Computed values

Within r2SCAN+U, MnAs2O7 (R-3) (remark: the magnetic order is undecided) is found to have a magnetization M of 0.30 Bohr magnetons per atom.
Within r2SCAN, TiMo4RuAs4 (P4/m) is found to have a magnetization M of 0.29 Bohr magnetons per atom.
Within r2SCAN+D3, H5P3O5Cl4 (P1) is found to have a magnetization M of 0.00 Bohr magnetons per atom.
Ga2CrVO6 (R3) was studied in PBE, where its magnetization M equals 0.50 Bohr magnetons per atom.
Within r2SCAN, NiScO3 (R3) is found to have a magnetization M of 0.20 Bohr magnetons per atom.
Within r2SCAN, Yb3Mg3GaAl2 (P-62m) is found to have a magnetization M of 0.00 Bohr magnetons per atom.
Within r2SCAN+rVV10, Na2SBr6 (R-3) is found to have a magnetization M of 0.00 Bohr magnetons per atom.
Ag5Lu2O6 (P-31m) was studied in r2SCAN, where its magnetization M equals 0.06 Bohr magnetons per atom.
FeF2 (Pbcn) was studied in PBE, where its magnetization M equals 0.00 Bohr magnetons per atom. In the lab, FeF2 (amorphous) shows a saturation moment per atom of 1.3 μB (film, approximate; saturated at high field, below 21 K, magnetization).
PaNi (Fd-3m) was studied in r2SCAN, where its magnetization M equals 0.48 Bohr magnetons per atom.
LuFe2SiC (Cmcm) was studied in r2SCAN, where its magnetization M equals 0.00 Bohr magnetons per atom.
NpAu2Ge2 (I4/mmm) was studied in r2SCAN, where its magnetization M equals 0.00 Bohr magnetons per atom.
Within r2SCAN+rVV10, CsBiS2 (P2_1/m) is found to have a magnetization M of 0.00 Bohr magnetons per atom.
MoPO4 (Cmcm) was studied in HSE06, where its magnetization M equals 0.00 Bohr magnetons per atom.
Within r2SCAN, K3Pt4In2 (C2/c) is found to have a magnetization M of 0.00 Bohr magnetons per atom.
Ti2NiCu (Pmmn) was studied in PBE, where its magnetization M equals 0.00 Bohr magnetons per atom.
Within r2SCANh, anatase HfO2 is found to have a magnetization M of 0.00 Bohr magnetons per atom.
CoSBr (F-43m) was studied in r2SCAN+rVV10, where its magnetization M equals 0.00 Bohr magnetons per atom.
Cs2CaF4 (I4/mmm) was studied in PBE, where its magnetization M equals 0.00 Bohr magnetons per atom.
KLaCo4P4 (P4/mmm) was studied in PBEsol, where its magnetization M equals 0.00 Bohr magnetons per atom.
Within r2SCAN+U+rVV10, ordered MnI1.5Cl0.5 (C2) is found to have a magnetization M of 0.00 Bohr magnetons per atom.
Within r2SCAN, Y2GaGe2 (Immm) is found to have a magnetization M of 0.00 Bohr magnetons per atom.
Within PBE, Ca2EuNi3Si3 (P-62m) is found to have a magnetization M of 0.00 Bohr magnetons per atom.
V3S4 (C2/m) was studied in r2SCAN+rVV10, where its magnetization M equals 0.00 Bohr magnetons per atom.